Calculated properties

[r2SCAN] Mn3Nb8O16 (Pmna): shear modulus = 60 GPa, Young's modulus = 157 GPa
[r2SCAN+rVV10] Hf3TeSe (P4/mmm): bulk modulus = 63 GPa
[r2SCAN] MgAuGa (11-21) (P-62m): surface energy = 0.85 J/m²
[HSE06] ScHf4TaO12 (P21): volume = 11.3 Å³ per atom
[r2SCAN] hafnium titanate (Pca21): net magnetic moment = 0.00 μB per atom
[BEEF-vdW] Nb3Ir5 (I4/mmm): volume = 15.6 Å³ per atom
[r2SCAN] Li2NbF6 (11-22) (P-31m): surface energy = 0.40 J/m²
[r2SCAN+U+rVV10] metavanadic acid (P21/c): density = 3.35 g/cm³, energy above competing phases = 24 meV/atom
[r2SCAN+U] Be2NiAl2GeO8 (P21/m): net magnetic moment = 0.00 μB per atom
[r2SCAN] Sm6Ni16AlSi6 (Fm-3m): formation energy = -0.59 eV per atom
[r2SCAN] Tb2Ni2Zn (Immm), (013) surface, no spin: surface energy = 1.34 J/m²
[r2SCAN+U] chromium ferrite (Imma): volume = 10.8 Å³ per atom
[r2SCAN] PtGe2 (P21/c): net magnetic moment = 0.00 μB per atom
[r2SCAN] Ti2Mo4In (Pnma): volume = 16.4 Å³ per atom
[HSE06] LaAcN2 (Pc): calculated least direct gap = 1.22 eV, calculated band gap with spin-orbit coupling = 1.03 eV
[r2SCAN+rVV10] CsMg5H11 (P21): bulk modulus = 28 GPa
[r2SCAN] Ti5AlBi3 (P63/mcm): volume = 19.2 Å³ per atom
[r2SCANh] In16Mo7SeO48 (Cmmm): calculated band gap = 2.15 eV
[r2SCAN] LiLa2CuO6 (R-3): density = 6.60 g/cm³, cohesive energy = 5.38 eV/atom
[vdW-DF-cx] BaSrPt (R-3m): volume = 39.5 Å³ per atom
[r2SCAN+D4] (C16H17ONSe)(C16H17O2N) (P1), (1 0 0) surface: surface energy = 0.10 J/m²
[r2SCAN] UAuSn (P63mc): volume = 24.6 Å³ per atom
[r2SCAN+rVV10] CsLi2Sb (Pmmn): formation energy = -0.70 eV per atom
[r2SCAN+rVV10] CsScTe2 (P63/mmc): formation energy = -1.48 eV per atom